Simulation summary

[r²SCAN+rVV10] an α-In2Se3-type monolayer of AlGaTe3 (Te-Al-Te-Ga-Te from the bottom), the polar form is the one with its fourfold metal below, in the reversed form with its fourfold metal above, on the polar form's lattice (remark: not checked against measurements; the polar form is unstable): minimum bond length d(Al–Te) for Al in 6-fold coordination = 2.73 Å, longest Al–Te contact around Al in 6-fold coordination = 2.89 Å, minimum bond length d(Ga–Te) for Ga in 4-fold coordination = 2.55 Å, longest Ga–Te contact around Ga in 4-fold coordination = 2.67 Å